Computed values

Compound, Case, Theory, Remark, Result
gaseous WCl5(OH2), -, PBE0-D3(BJ), -, magnitude of the dipole moment 3.71 D; energy of the highest-lying occupied molecular orbital -6.74 eV; calculated HOMO-LUMO energy gap 2.38 eV; zero-point correction 83.8 kJ mol⁻¹; standard molar entropy S°_m(298 K) 474 J/(mol K); harmonic frequency of the strongest IR band 563 1/cm
gaseous WMe, name: methyltungsten, ωB97M-V without VV10//ωB97X-D3(BJ), -, magnitude of the dipole moment 1.19 D
gaseous BMe(OtBu), name: (tert-butoxo)(methyl)boron, ωB97M-V without VV10//ωB97X-D3(BJ), -, magnitude of the dipole moment 1.38 D
gaseous SiCl2(OMe), name: dichloro(methoxo)silicon, ωB97M-V without VV10//ωB97X-D3(BJ), -, magnitude of the dipole moment 2.22 D
gaseous MoCl, name: molybdenum monochloride, ωB97M-V without VV10//ωB97X-D3(BJ), -, magnitude of the dipole moment 4.79 D
gaseous Cr(CO)5(PH3), -, PBE0-D3(BJ), -, magnitude of the dipole moment 3.67 D; energy of the highest-lying occupied molecular orbital -6.87 eV; calculated HOMO-LUMO energy gap 5.49 eV; zero-point correction 187.4 kJ mol⁻¹; standard molar entropy S°_m(298 K) 483 J/(mol K); harmonic frequency of the strongest IR band 2070 1/cm
gaseous FeCpCl(CO)2, name: dicarbonylchloro(cyclopentadienyl)iron, ωB97M-V without VV10//ωB97X-D3(BJ), -, magnitude of the dipole moment 5.27 D
gaseous Ru(C2H5)I(CO)4, -, ωB97X-D3(BJ), -, permanent electric dipole moment (μ) 3.76 D
gaseous ZrH2, -, PBE0-D3(BJ), a ground state's spin is unsure, magnitude of the dipole moment 2.51 D; energy of the highest-lying occupied molecular orbital -5.07 eV; calculated HOMO-LUMO energy gap 3.05 eV; zero-point correction 22.9 kJ mol⁻¹; standard molar entropy S°_m(298 K) 237 J/(mol K); harmonic frequency of the strongest IR band 1608 1/cm
gaseous Te(CF3)Cl, name: chloro(trifluoromethyl)tellurium, ωB97M-V without VV10//ωB97X-D3(BJ), -, magnitude of the dipole moment 1.90 D
gaseous CoH(acac), acac: acetylacetonate, ωB97X-D3(BJ), -, permanent electric dipole moment (μ) 4.15 D
gaseous Mg(acac)2(NMe3), acac: acetylacetonato, PBE0-D3(BJ), -, magnitude of the dipole moment 2.34 D; energy of the highest-lying occupied molecular orbital -6.19 eV; calculated HOMO-LUMO energy gap 5.33 eV; zero-point correction 916.3 kJ mol⁻¹; standard molar entropy S°_m(298 K) 678 J/(mol K); harmonic frequency of the strongest IR band 1665 1/cm
gaseous Ti(C7H7)(C5H4Me) (C7H7 has SMILES C1=CC=C[CH-]C=C1), "from the crystal with space group P21/c, 4 formula units per primitive cell, hypothetical packing copied from the Zr analogue", rev-vdW-DF2, -, net dipole moment 1.83 D; mean bond length ⟨d(Ti–C)⟩ 2.259 angstrom
gaseous AuMe(NH3), name: ammine(methyl)gold, ωB97M-V without VV10//ωB97X-D3(BJ), -, magnitude of the dipole moment 5.86 D
pair of neutral Kr and Zr atoms in vacuum, "for the lowest state found, signed by the polarity of the zirconium end", scalar-relativistic r²SCAN, -, dipole moment at a separation of 1.3 Å -0.48 D; dipole moment at a separation of 1.4 Å -0.13 D; dipole moment at a separation of 1.5 Å -0.05 D; dipole moment at a separation of 1.6 Å -0.15 D; dipole moment at a separation of 1.8 Å -1.13 D; dipole moment at a separation of 2 Å -1.68 D
gaseous AlF3(py), py: pyridine, PBE0-D3(BJ), -, magnitude of the dipole moment 8.65 D; energy of the highest-lying occupied molecular orbital -9.05 eV; calculated HOMO-LUMO energy gap 6.55 eV; zero-point correction 261.9 kJ mol⁻¹; standard molar entropy S°_m(298 K) 408 J/(mol K); harmonic frequency of the strongest IR band 868 1/cm
gaseous RuH2Cl2(CO)2, -, ωB97X-D3(BJ), "a species has a lower, rearranged form", permanent electric dipole moment (μ) 1.78 D
gaseous TaHF2, name: difluorohydridotantalum, ωB97M-V without VV10//ωB97X-D3(BJ), a ground state's spin is unsure, magnitude of the dipole moment 0.70 D
gaseous ZnH(OH), name: hydrido(hydroxo)zinc, ωB97M-V without VV10//ωB97X-D3(BJ), -, magnitude of the dipole moment 1.49 D
pair of neutral Be and Na atoms in vacuum, "for the lowest state found, signed by the polarity of the sodium end", scalar-relativistic r²SCAN, -, dipole moment at a separation of 2 Å 2.33 D; dipole moment at a separation of 2.2 Å 2.66 D; dipole moment at a separation of 2.4 Å 2.83 D; dipole moment at a separation of 2.6 Å 2.90 D
gaseous ZnMeF, name: fluoro(methyl)zinc, ωB97M-V without VV10//ωB97X-D3(BJ), -, magnitude of the dipole moment 2.82 D
gaseous SnCl3(NSi2H6), name: trichloro(disilylamido)tin, ωB97M-V without VV10//ωB97X-D3(BJ), -, magnitude of the dipole moment 1.53 D
gaseous SnCl4(NCMe), NCMe: acetonitrile, PBE0-D3(BJ), -, magnitude of the dipole moment 8.36 D; energy of the highest-lying occupied molecular orbital -8.67 eV; calculated HOMO-LUMO energy gap 6.15 eV; zero-point correction 135.3 kJ mol⁻¹; standard molar entropy S°_m(298 K) 477 J/(mol K); harmonic frequency of the strongest IR band 393 1/cm
gaseous SiBr3Cl, -, ωB97X-D3(BJ), -, permanent electric dipole moment (μ) 0.10 D